Calculated properties

C2H2N8O3Pb in C2/c, no. 15 | r2SCAN and r2SCAN+rVV10 | highest longitudinal-optic (LO) polar mode frequency: 3542 cm^-1
InPS4 in C2/m, no. 12 | r2SCAN and r2SCAN+rVV10 | highest longitudinal-optic (LO) polar mode frequency: 604 cm^-1